CaIrB (P-6m2) by r²SCAN → quadrupole coupling size (B) 1.62 MHz, highest NQR line (B) 0.808 MHz
TlPbErCl<sub>6</sub> (P-31c) by r2SCAN+rVV10 → electron mass (in the ab plane) 1.2 m_e, electron mass (along c) 3.1 m_e
V7Co (I4/mmm) by r²SCAN → width of hyperbolic range 0.00 eV, mean interband ε2 from 800 to 2500 nm 69
Y<sub>4</sub>NiIn<sub>3</sub> (P4/mmm) by r²SCAN → electrons per atom (filled shells, In 5p) 2.3, band centre from the Fermi level (filled shells, In 5p) -2.20 eV
La<sub>2</sub>Pd<sub>3</sub>Sb (P6<sub>3</sub>/mmc), Sb-121 Mossbauer data by r²SCAN → isomer shift against InSb (Sb) 1.84 mm/s, quadrupole coupling (Sb) 2.19 mm/s, field gradient Vzz (Sb) -5.00 ×10²¹ V/m², field gradient's asymmetry (Sb) 0.00
TiPt<sub>4</sub>Zn<sub>3</sub> (Pmma) by r²SCAN → interband ε2 (0.5 eV) 33, interband ε2 (0.75 eV) 40, interband ε2 (1 eV) 44, interband ε2 (1.25 eV) 46, interband ε2 (1.5 eV) 31, interband ε2 (2 eV) 21
Mg2ZnNpO6 (R3) by r2SCAN+U → energy of formation -2.69 eV/atom
BaSn<sub>2</sub>Bi (Cmcm) by r2SCAN+rVV10 → absorption of a small sphere in water (400 to 700 nm) 13 μm²/μm³, absorption of a small sphere in water (700 to 1350 nm) 4.7 μm²/μm³
Sc<sub>6</sub>ON<sub>5</sub> (C2/m) by r²SCAN → mean Bader basin volume (Sc) 8.8 Å³, mean Bader basin volume (O) 12.7 Å³, mean Bader basin volume (N) 14.0 Å³
Ni2InSe2S (Cc) by r²SCAN → nearest neighbours (Ni–S) 2.21 Å, nearest neighbours (Ni–Se) 2.39 Å, nearest neighbours (In–S) 2.51 Å
CdCl<sub>6</sub> (P-1) by r2SCAN+rVV10 → volume 25.9 Å³/atom
LaPd3PtB (P6/mmm) by r²SCAN → resistivity times mean free path along worst axis 48.7 ×10⁻¹⁶ Ω m²